First-principles data

zinc-blende InAs (space group F-43m), Ag on In's site, in the growth that favours it most, with chemical potentials relative to the elements of 0 eV for Ag and -0.72 eV for In by r2SCAN+rVV10 with HSE06 band edges (remark: not checked against measurements) => E_f(q = 0, EF = E_VBM) 1.93 eV, E_f(q = -1, EF = E_VBM) 2.10 eV, defect formation energy with EF halfway between the VBM and CBM 1.89 eV
AlN, Sr_Al center, under the most favourable growth conditions for the dopant, Δμ_Sr = -0.75 eV and Δμ_Al = -2.23 eV relative to the elemental phases by r2SCAN with HSE06 band edges (remark: not converged with the cell's size; not checked against measurements) => E_f(q = -1, EF = E_VBM) 6.14 eV, defect formation energy with EF halfway between the VBM and CBM 3.34 eV
MgO, Ar_i center, Δμi = 0 for all elements, relative to the elemental phases by DFT-HSE06 (remark: a lower state may be missing; the guest may have taken a host atom's site; not checked against measurements) => E_f(q = +2, EF = E_VBM) 6.18 eV
beta-MoSi2 (space group P6222), interstitial As, in the growth that favours it most, with chemical potentials relative to the elements of -0.02 eV for As by r2SCAN with HSE06 band edges (remark: an unsure finite-size correction; a lower state may be missing; the defect may not keep this charge in a larger cell; not checked against measurements) => E_f(q = -2, EF = E_VBM) 10.44 eV, E_f(q = -3, EF = E_VBM) 11.33 eV
wurtzite InN (space group P63mc), Ru on In's site, with chemical potentials relative to the elements of -0.97 eV for Ru and 0 eV for In by r2SCAN with HSE06 band edges (remark: an unsure finite-size correction; not checked against measurements) => E_f(q = +3, EF = E_VBM) 0.58 eV, E_f(q = +2, EF = E_VBM) 1.10 eV
beta-Ga2O3 (space group C2/m), Cu on Ga's site, on the 4i site with 6 O neighbours at a mean 2.00 Å, in the growth that favours it most, with chemical potentials relative to the elements of -0.47 eV for Cu and -3.57 eV for Ga by r2SCAN with HSE06 band edges (remark: not checked against measurements) => E_f(q = 0, EF = E_VBM) 0.95 eV, E_f(q = -1, EF = E_VBM) 3.60 eV, E_f(q = -2, EF = E_VBM) 8.41 eV, defect formation energy with EF halfway between the VBM and CBM 0.95 eV
4H-SiC, Na_Si center, at the 2a Wyckoff position, CN = 4 (C), d_avg = 1.88 Å, growth conditions most favourable for incorporation, Δμ(Na) = 0 eV, Δμ(Si) = -0.59 eV, zero = pure element by r2SCAN with HSE06 band edges (remark: not converged with the cell's size; not checked against measurements) => E_f(q = 0, EF = E_VBM) 6.31 eV, E_f(q = -1, EF = E_VBM) 7.93 eV, E_f(q = -2, EF = E_VBM) 9.98 eV, defect formation energy with EF halfway between the VBM and CBM 6.31 eV
GaAs, Bi_As center, under the most favourable growth conditions for the dopant, Δμ_Bi = 0 eV and Δμ_As = -0.85 eV relative to the elemental phases by r2SCAN with HSE06 band edges (remark: the defect may not keep this charge in a larger cell; not checked against measurements) => E_f(q = +2, EF = E_VBM) 0.83 eV, E_f(q = +1, EF = E_VBM) 0.57 eV